Simulation summary

Experiment gives MoCl3 (C2/m) a density of 3.74 g/cm³ (α). Calculations on alpha-molybdenum trichloride (space group #12) with r2SCAN+rVV10 yield a ρ of 3.63 g cm⁻³, a formation energy with respect to competing phases of -88 meV atom⁻¹ and a cohesive energy per atom of 3.75 eV/atom.
With r2SCAN+rVV10, we obtain for AlCs3Cl6 (space group Fm-3m) a ρ of 3.19 g cm⁻³, a formation energy with respect to competing phases of 52 meV atom⁻¹ and a cohesive energy per atom of 3.57 eV/atom.
Calculations on Ni$_3$InAlSe$_2$ (space group #166) with r2SCAN meta-GGA yield a ρ of 7.08 g cm⁻³, a formation energy with respect to competing phases of 205 meV atom⁻¹, a cohesive energy per atom of 3.92 eV/atom and a DOS at the Fermi level of 0.46 per eV per atom.
Calculations on LiMnF$_4$ (space group #109) with r2SCAN+U yield a ρ of 3.43 g cm⁻³.
Calculations on NaErO2 (space group C2/c) with DFT (PBE) yield a ρ of 6.80 g cm⁻³ and a formation energy with respect to competing phases of -115 meV atom⁻¹.
Calculations on BaEu2(BO3)2 (space group C2) with r2SCAN meta-GGA yield a ρ of 5.41 g cm⁻³, a formation energy with respect to competing phases of 105 meV atom⁻¹ and a cohesive energy per atom of 6.19 eV/atom.
Calculations on Cs$_2$TlBi (space group #225) with r2SCAN+rVV10 yield a ρ of 6.29 g cm⁻³, a formation energy with respect to competing phases of 228 meV atom⁻¹ and a cohesive energy per atom of 1.84 eV/atom.
With r2SCAN meta-GGA, we obtain for Sr3Bi2Fe2O9 (space group Fmm2) a ρ of 6.49 g cm⁻³, a formation energy with respect to competing phases of 62 meV atom⁻¹, a cohesive energy per atom of 4.90 eV/atom and a DOS at the Fermi level of 0.16 per eV per atom.
With r2SCAN meta-GGA, we obtain for La$_2$Y$_4$O$_9$ (space group #12) a ρ of 5.81 g cm⁻³ and a cohesive energy per atom of 7.10 eV/atom.
Calculations on LuScIrZn (space group P4/nmm) with r2SCAN meta-GGA yield a ρ of 10.81 g cm⁻³, a cohesive energy per atom of 4.99 eV/atom and a DOS at the Fermi level of 0.512 per eV per atom.
Calculations on HgAu$_2$S$_2$ (space group #15) with r2SCAN+rVV10 yield a ρ of 8.91 g cm⁻³, a formation energy with respect to competing phases of 67 meV atom⁻¹ and a cohesive energy per atom of 2.98 eV/atom.
In the lab, GdNi5 (P6/mmm) shows a density of 9.07 g/cm³ (CaCu5 type, X-ray density from lattice constants). With r2SCAN meta-GGA, we obtain for GdNi$_5$ (space group #191) a ρ of 9.35 g cm⁻³, a cohesive energy per atom of 4.82 eV/atom and a DOS at the Fermi level of 0.71 per eV per atom.
Calculations on VCoPt (space group Imm2) (no spin) with r2SCAN meta-GGA yield a ρ of 13.25 g cm⁻³, a cohesive energy per atom of 5.27 eV/atom and a DOS at the Fermi level of 0.92 per eV per atom.
Calculations on Tl$_2$MnSnTe$_4$ (space group #121) with DFT (PBE) yield a ρ of 6.75 g cm⁻³, a formation energy with respect to competing phases of 34 meV atom⁻¹ and a cohesive energy per atom of 2.82 eV/atom.
With r2SCAN meta-GGA, we obtain for NaV2Br2Cl4 (space group Pnn2) a ρ of 3.38 g cm⁻³, a formation energy with respect to competing phases of 62 meV atom⁻¹, a cohesive energy per atom of 3.60 eV/atom and a DOS at the Fermi level of 0.40 per eV per atom.
Calculations on NbIBr3 (space group Cm) with r2SCAN+rVV10 yield a ρ of 4.96 g cm⁻³, a formation energy with respect to competing phases of 31 meV atom⁻¹ and a cohesive energy per atom of 3.45 eV/atom.